First-principles data

r2SCAN gives Ag3Br2F [Cmc21] a mean Bader basin volume (Ag) of 19.7 Å³, a mean Bader basin volume (Br) of 28.5 Å³ and a mean Bader basin volume (F) of 13.5 Å³.

r2SCAN predicts that MgNiGe2 [P4/nmm] has a mean Bader basin volume (Mg) of 6.1 Å³, a mean Bader basin volume (Ni) of 16.9 Å³ and a mean Bader basin volume (Ge) of 20.0 Å³.

r2SCAN+rVV10 gives C32H28Cl2CuN4O2 [P-1] a mean Bader basin volume (N) of 11.3 Å³, a mean Bader basin volume (H) of 6.5 Å³, a mean Bader basin volume (Cu) of 11.0 Å³, a mean Bader basin volume (C) of 10.0 Å³, a mean Bader basin volume (O) of 16.6 Å³ and a mean Bader basin volume (Cl) of 32.6 Å³.

r2SCAN gives Tl3IrF6 [Immm] a mean Bader basin volume (Tl) of 31.0 Å³, a mean Bader basin volume (Ir) of 14.1 Å³ and a mean Bader basin volume (F) of 14.8 Å³.

r2SCAN predicts that Sc4RhCu2In [R-3m] has a mean Bader basin volume (Sc) of 11.6 Å³, a mean Bader basin volume (Rh) of 28.5 Å³, a mean Bader basin volume (Cu) of 21.5 Å³ and a mean Bader basin volume (In) of 28.3 Å³.

r2SCAN predicts that Cs3BiV2O8 [P-3m1] has a mean Bader basin volume (Cs) of 34.2 Å³, a mean Bader basin volume (Bi) of 17.5 Å³, a mean Bader basin volume (V) of 7.5 Å³ and a mean Bader basin volume (O) of 17.5 Å³.

r2SCAN predicts that MgPtAu2 [I-4m2] has a mean Bader basin volume (Mg) of 5.4 Å³, a mean Bader basin volume (Pt) of 20.9 Å³ and a mean Bader basin volume (Au) of 20.0 Å³.

r2SCAN gives Pd6Au5In [Cmmm] a mean Bader basin volume (Pd) of 15.5 Å³, a mean Bader basin volume (Au) of 17.7 Å³ and a mean Bader basin volume (In) of 14.4 Å³.

r2SCAN predicts that Ba4Mg3Au [P4/mmm] has a mean Bader basin volume (Ba) of 34.0 Å³, a mean Bader basin volume (Mg) of 44.7 Å³ and a mean Bader basin volume (Au) of 41.0 Å³.

r2SCAN predicts that Ag3ZnF8 [Cm] has a mean Bader basin volume (Ag) of 16.1 Å³, a mean Bader basin volume (Zn) of 9.1 Å³ and a mean Bader basin volume (F) of 15.1 Å³.

r2SCAN gives Cu2IrGa [P4/mmm] a mean Bader basin volume (Cu) of 11.0 Å³, a mean Bader basin volume (Ir) of 18.1 Å³ and a mean Bader basin volume (Ga) of 11.1 Å³.

r2SCAN predicts that Mg2PtCu [I-4m2] has a mean Bader basin volume (Mg) of 5.6 Å³, a mean Bader basin volume (Pt) of 30.7 Å³ and a mean Bader basin volume (Cu) of 19.2 Å³.

r2SCAN+U gives Ca2MnO4 [Pbam] a mean Bader basin volume (Ca) of 11.3 Å³, a mean Bader basin volume (Mn) of 7.2 Å³ and a mean Bader basin volume (O) of 13.1 Å³.

r2SCAN+U+rVV10 predicts that Cr3TeBr7 [P3m1] has a mean Bader basin volume (Cr) of 10.7 Å³, a mean Bader basin volume (Te) of 35.5 Å³ and a mean Bader basin volume (Br) of 32.3 Å³.

r2SCAN+rVV10 gives C12H12BiI3N2 [P-1] a mean Bader basin volume (N) of 14.8 Å³, a mean Bader basin volume (H) of 6.7 Å³, a mean Bader basin volume (C) of 10.6 Å³, a mean Bader basin volume (Bi) of 23.3 Å³ and a mean Bader basin volume (I) of 51.0 Å³.

r2SCAN+U predicts that K4CuSi2O7 [P-1] has a mean Bader basin volume (K) of 20.0 Å³, a mean Bader basin volume (Cu) of 14.6 Å³, a mean Bader basin volume (Si) of 2.8 Å³ and a mean Bader basin volume (O) of 18.0 Å³.